{"formula": "Al substituting for Ni at the coincidence interface of NiAl(110) with bcc Ta(110)", "case": "1 antisite per 0.70 nm², 2:3 surface-cell coincidence, twist 0°, Ta strain 0.1% and 0.1%", "xc": "PBEsol", "remark": "the same calculation in r2SCAN missed its lab check; an idealized interface, with no sites tried inside the Ta; the conductor would break within itself first", "Rice–Wang change in W_sep per antisite atom for the antisite on the Ta-side fracture surface (negative if embrittling) [eV]": -0.05}